Calculated properties

r²SCAN run on LaRhCuGa2 in P4/nmm finished: interband part of Im ε(ω) at a photon energy of 0.5 eV = 86, interband part of Im ε(ω) at a photon energy of 0.75 eV = 45, interband part of Im ε(ω) at a photon energy of 1 eV = 36, interband part of Im ε(ω) at a photon energy of 1.25 eV = 29, interband part of Im ε(ω) at a photon energy of 1.5 eV = 26, interband part of Im ε(ω) at a photon energy of 2 eV = 20
r2SCAN+rVV10 run on La6P3Se2S in #12 finished: interband part of Im ε(ω) at a photon energy of 3 eV = 5.0, interband part of Im ε(ω) at a photon energy of 5 eV = 7.6
r²SCAN run on EuZn2Si2 in #139 finished: interband part of Im ε(ω) at a photon energy of 0.5 eV = 30, interband part of Im ε(ω) at a photon energy of 0.75 eV = 21, interband part of Im ε(ω) at a photon energy of 1 eV = 25, interband part of Im ε(ω) at a photon energy of 1.25 eV = 19, interband part of Im ε(ω) at a photon energy of 1.5 eV = 16, interband part of Im ε(ω) at a photon energy of 2 eV = 23
r2SCAN+rVV10 run on La10Ga5Br4 in #140 finished: interband part of Im ε(ω) at a photon energy of 0.5 eV = 33, interband part of Im ε(ω) at a photon energy of 0.75 eV = 31, interband part of Im ε(ω) at a photon energy of 1 eV = 28, interband part of Im ε(ω) at a photon energy of 1.25 eV = 23, interband part of Im ε(ω) at a photon energy of 1.5 eV = 21, interband part of Im ε(ω) at a photon energy of 2 eV = 18
r²SCAN run on Ba2Sr3Si7 in P-62m finished: interband part of Im ε(ω) at a photon energy of 0.5 eV = 20, interband part of Im ε(ω) at a photon energy of 0.75 eV = 15, interband part of Im ε(ω) at a photon energy of 1 eV = 9.6, interband part of Im ε(ω) at a photon energy of 1.25 eV = 12, interband part of Im ε(ω) at a photon energy of 1.5 eV = 11, interband part of Im ε(ω) at a photon energy of 2 eV = 8.8
r²SCAN run on Y2NiGa3 in #156 finished: interband part of Im ε(ω) at a photon energy of 3 eV = 12, interband part of Im ε(ω) at a photon energy of 5 eV = 9.4
r²SCAN run on BaAg5Cd in #119 finished: interband part of Im ε(ω) at a photon energy of 0.5 eV = 56, interband part of Im ε(ω) at a photon energy of 0.75 eV = 40, interband part of Im ε(ω) at a photon energy of 1 eV = 34, interband part of Im ε(ω) at a photon energy of 1.25 eV = 29, interband part of Im ε(ω) at a photon energy of 1.5 eV = 31, interband part of Im ε(ω) at a photon energy of 2 eV = 10
r²SCAN run on Ba3Pd7B2 in #166 finished: interband part of Im ε(ω) at a photon energy of 0.5 eV = 70, interband part of Im ε(ω) at a photon energy of 0.75 eV = 35, interband part of Im ε(ω) at a photon energy of 1 eV = 21, interband part of Im ε(ω) at a photon energy of 1.25 eV = 14, interband part of Im ε(ω) at a photon energy of 1.5 eV = 14, interband part of Im ε(ω) at a photon energy of 2 eV = 15